Computed values

With HSE06, we obtain for Zn4La2SrBaSi4 in C2/m a theoretical electronic band gap of 0.00 eV.
Calculations on Y3Sc2Ga2N7 in R-3m with HSE06 yield a theoretical electronic band gap of 1.43 eV.
With HSE06, we obtain for BiCaS2Br in C2/m (under biaxial strain of +2% in the (010) plane) a theoretical electronic band gap of 2.76 eV.
With r²SCAN, we obtain for SnSiC2 in Cm (remark: doubtful: so small a gap may close between the k-points) a theoretical electronic band gap of 0.09 eV.
With vdW-DF3-opt1, we obtain for Al3PdRh2 in P4/mmm a theoretical electronic band gap of 0.00 eV.
Calculations on PdY in Cmcm (+2.4% [010] uniaxial strain) with OFR2 yield a theoretical electronic band gap of 0.00 eV.
With HSE06, we obtain for Ga2In2N3Sb in R3m (at 16 GPa) a theoretical electronic band gap of 0.00 eV.
With HSE06+D3(BJ), we obtain for Te2AsPSe in C2/m a theoretical electronic band gap of 0.66 eV.
With HSE06, we obtain for ordered InP0.5As0.5 in P3m1 a theoretical electronic band gap of 0.60 eV.
Calculations on AuZr in Cmcm (lattice parameters set to ZrRh values) with vdW-DF2 yield a theoretical electronic band gap of 0.00 eV.
With HSE12s+SOC, we obtain for Co2HfSi2 in I4/mmm a theoretical electronic band gap of 0.00 eV.
With WC, we obtain for Al2GaBAs4 in Amm2 a theoretical electronic band gap of 0.32 eV.
With r2SCAN0, we obtain for ZnSnSe2 in R3m (lattice parameters set to SnZnS2 values) a theoretical electronic band gap of 1.47 eV.
With PBEsol, we obtain for Sn5SiN8 in Pm a theoretical electronic band gap of 0.50 eV.
Calculations on Fe2La2O3S2 in I4/mmm with HSE06 (remark: doubtful) yield a theoretical electronic band gap of 1.71 eV.
With HSE06, we obtain for AsSb3STe5 in R3m a theoretical electronic band gap of 0.62 eV.
With HSE06, we obtain for ordered In0.2Al0.8P in I-4m2 a theoretical electronic band gap of 2.21 eV.
Calculations on SnGaInSrO6 in R3 (lattice parameters set to SrAlInSnO6 values) with evGW0@r2SCAN yield a theoretical electronic band gap of 3.91 eV.
Calculations on ordered RuGe0.25Si0.75 in R3 (at 4 GPa) with HSE06 yield a theoretical electronic band gap of 0.71 eV.
With HSE06, we obtain for Ruddlesden-Popper Ba2ZrO4 in I4/mmm (-1.5% biaxial strain in the (001) plane) a theoretical electronic band gap of 4.76 eV.
Calculations on GaIrTiMg in F-43m (lattice parameters set to MgTiIrAl values) with HSE06 yield a theoretical electronic band gap of 1.63 eV.
With r²SCAN, we obtain for Cu2MgSiSeTe3 in Cm (under biaxial strain of +2.25% in the (001) plane) a theoretical electronic band gap of 0.97 eV.
Calculations on ordered ZrBr2.5Cl0.5 in Amm2 with HSE06+D3(BJ) yield a theoretical electronic band gap of 0.95 eV.
Calculations on Zr3PbO8 in P-43m with HSE06 yield a theoretical electronic band gap of 3.91 eV.